Simulation summary

Formula	System	Method	Remark	Trap level Et(-1/-2) measured from EV of the WS2 monolayer [eV]
V_S + F near the interface of amorphous HfO2 on single-layer WS2	1.5 Å into the monolayer WS2 from interface 1	HSE06+D3(BJ)	one site in one model; a metastable level; includes a wider rearrangement of the stack; its depth differs with its charge; this method missed its lab check	1.77